When RhSn4 [P3121] is calculated with HISS, the density of states N(E) averaged over approximately E$_{F}$ ± 0.4 eV is 0.228 states/eV per atom.
We ran BLYP on CaNi2Pd2Ga6 [Amm2] and found that its density of states N(E) averaged over approximately E$_{F}$ ± 0.4 eV is 0.376 states/eV per atom.
We ran HSE06 on Fe2Rh8Zn2SnPb3 [I4/mmm] (remark: doubtful: the run may have ended in a false, metastable or unconverged electronic or spin state) and found that its density of states N(E) averaged over approximately E$_{F}$ ± 0.4 eV is 0.308 states/eV per atom, its spin polarization ratio near the Fermi energy is -33.44 % and its highest spin magnetic moment among all atomic sites is 3.649 μ_B.
We ran r²SCAN+rVV10 on Sc$_{3}$Pd$_{2}$Cu [P$\bar{3}$m1] and found that its density of states N(E) averaged over approximately E$_{F}$ ± 0.4 eV is 0.653 states/eV per atom.
We ran r²SCAN on Mn$_{4}$CoRh$_{7}$Al$_{4}$ [P$\bar{4}$3m] and found that its density of states N(E) averaged over approximately E$_{F}$ ± 0.4 eV is 0.555 states/eV per atom, its spin polarization ratio near the Fermi energy is 50.20 % and its highest spin magnetic moment among all atomic sites is 3.631 μ_B.
We ran r²SCAN-L on cobalt(II) telluride (CoTe) [I$\bar{4}$m2] and found that its density of states N(E) averaged over approximately E$_{F}$ ± 0.4 eV is 1.230 states/eV per atom.
When In$_{4}$Al$_{2}$N$_{3}$As$_{3}$ [P3m1] (at 3 GPa) is calculated with PBEsol, the density of states N(E) averaged over approximately E$_{F}$ ± 0.4 eV is 0.137 states/eV per atom.
We ran rev-vdW-DF2 on CdI2-type vanadium ditelluride (spins ferromagnetic) and found that its density of states N(E) averaged over approximately E$_{F}$ ± 0.4 eV is 0.856 states/eV per atom, its spin polarization ratio near the Fermi energy is 21.65 % and its highest spin magnetic moment among all atomic sites is 0.787 μ_B.
When CoNi$_{5}$O$_{8}$ [F$\bar{4}$3m] (-2% biaxial strain in the (111) plane) is calculated with r²SCAN (remark: doubtful: the cells may be in different spin or electronic states, so their differences needn't come from the stated change), the density of states N(E) averaged over approximately E$_{F}$ ± 0.4 eV is 0.537 states/eV per atom, the spin polarization ratio near the Fermi energy is 85.68 % and the highest spin magnetic moment among all atomic sites is 2.296 μ_B.
When La$_{2}$Fe$_{17}$ [R$\bar{3}$m] (+1% biaxial strain in the (0001) plane) is calculated with r²SCAN, the density of states N(E) averaged over approximately E$_{F}$ ± 0.4 eV is 0.693 states/eV per atom, the spin polarization ratio near the Fermi energy is -56.87 % and the highest spin magnetic moment among all atomic sites is 2.730 μ_B.
We ran r²SCAN-L on Ta$_{3}$Nb$_{4}$Co$_{6}$ [R$\bar{3}$m] and found that its density of states N(E) averaged over approximately E$_{F}$ ± 0.4 eV is 1.039 states/eV per atom.
When ZrSn$_{2}$Se$_{6}$ [P$\bar{3}$1c] (on the lattice of ZrSn2S6) is calculated with rev-vdW-DF2, the density of states N(E) averaged over approximately E$_{F}$ ± 0.4 eV is 0.341 states/eV per atom.
When Zn5Al2 [C2/c] is calculated with AM05, the density of states N(E) averaged over approximately E$_{F}$ ± 0.4 eV is 0.290 states/eV per atom.
When LuFeSi [Pnma] (on the lattice of ScFeSi) is calculated with HSE06, the density of states N(E) averaged over approximately E$_{F}$ ± 0.4 eV is 0.609 states/eV per atom.
When Zr$_{3}$Ta$_{4}$C$_{7}$ [R3m] (-4.5% biaxial strain in the (0001) plane, other dimensions held) is calculated with r²SCAN, the density of states N(E) averaged over approximately E$_{F}$ ± 0.4 eV is 0.240 states/eV per atom, the energy difference ΔE with respect to the unstrained lattice is 117.3 meV per atom and the avg. in-plane stress (+ = tension) is -38.56 GPa.
We ran PBEsol on Ru$_{5}$RhCo$_{10}$ [C222] and found that its density of states N(E) averaged over approximately E$_{F}$ ± 0.4 eV is 1.487 states/eV per atom, its spin polarization ratio near the Fermi energy is -1.67 % and its highest spin magnetic moment among all atomic sites is 1.072 μ_B.
We ran PBEsol on Fe$_{5}$PtNi$_{6}$ [Immm] and found that its density of states N(E) averaged over approximately E$_{F}$ ± 0.4 eV is 0.840 states/eV per atom, its spin polarization ratio near the Fermi energy is -38.75 % and its highest spin magnetic moment among all atomic sites is 2.709 μ_B.
We ran r²SCAN on Pt$_{2}$Ge$_{3}$Si [Aem2] (on the lattice of Ni2Ge3Si) and found that its density of states N(E) averaged over approximately E$_{F}$ ± 0.4 eV is 0.243 states/eV per atom.
When WNb3S7Te [Pm] (at 3 GPa) is calculated with HSE06, the density of states N(E) averaged over approximately E$_{F}$ ± 0.4 eV is 0.383 states/eV per atom.
We ran r²SCAN on Hf3Co6B3Si2Ge [Fmm2] and found that its density of states N(E) averaged over approximately E$_{F}$ ± 0.4 eV is 0.436 states/eV per atom.
We ran r²SCAN on TaPt$_{3}$ [Pmmn] and found that its density of states N(E) averaged over approximately E$_{F}$ ± 0.4 eV is 0.503 states/eV per atom.